DFT results

According to r2SCAN, hexagonal PbYLi [P63mc] has a net magnetic moment of 0.00 μB per atom.
According to r2SCAN, LiPtGa2 [Fm-3m] has a net magnetic moment of 0.00 μB per atom.
According to r2SCAN, SrCa3Cu2 [Amm2] has a net magnetic moment of 0.00 μB per atom.
At the PBE level, tetragonal TiZrLiSi2 [P42/mnm] shows a net magnetic moment of 0.00 μB per atom.
At the r2SCAN+rVV10 level, Y2CF2 [R-3m] shows a net magnetic moment of 0.00 μB per atom.
According to PBE, rhombohedral Li2GeTeO6 [R3] has a net magnetic moment of 0.00 μB per atom.
According to HSE06, Li2LuYO4 [P21/m] has a net magnetic moment of 0.00 μB per atom.
According to r2SCAN, monoclinic ordered Cs0.5K0.5FeSe2 [C2] has a net magnetic moment of 0.00 μB per atom.
At the r2SCAN+U level, Ca2MoCl6 [Imma] shows a net magnetic moment of 0.00 μB per atom.
According to r2SCAN, cubic B4CN3 [P-43m] has a net magnetic moment of 0.00 μB per atom.
According to r2SCAN, tetragonal Co2ScGe2 [I4/mmm] has a net magnetic moment of 0.00 μB per atom.
At the rev-vdW-DF2 level, cubic TiCl3 [Pm-3m] (remark: the magnetic order is undecided) shows a net magnetic moment of 0.25 μB per atom.
At the r2SCAN level, orthorhombic Ru2CaO6 [Pmn21] shows a net magnetic moment of 0.00 μB per atom.
At the r2SCAN+rVV10 level, Tl2Cu2TiS4 [P42/mcm] shows a net magnetic moment of 0.00 μB per atom.
According to HSEsol, monoclinic Ga2Te3 [Cc] has a net magnetic moment of 0.00 μB per atom.
According to PBE, Ca2CrF6 [Imma] has a net magnetic moment of 0.00 μB per atom.
According to r2SCAN+rVV10, hexagonal NbCsBr3 [P63/mmc] has a net magnetic moment of 0.00 μB per atom.
At the r2SCAN level, tetragonal GaW4VB2 [I4/mcm] shows a net magnetic moment of 0.00 μB per atom.
At the r2SCAN level, beta-SiC shows a net magnetic moment of 0.00 μB per atom.
According to r2SCAN, orthorhombic Nb2CuAcO7 [Amm2] has a net magnetic moment of 0.00 μB per atom.
According to r2SCAN, NaLa2IrO6 [P21/c] (remark: the magnetic order is undecided) has a net magnetic moment of 0.20 μB per atom.
At the r2SCAN level, tetragonal HfTlNaF6 [P4/nmm] shows a net magnetic moment of 0.00 μB per atom.
At the r2SCAN level, V5W2Os [Amm2] shows a net magnetic moment of 0.00 μB per atom.
According to r2SCAN, cubic ZnNiMn6C2 [Fm-3m] has a net magnetic moment of 1.98 μB per atom.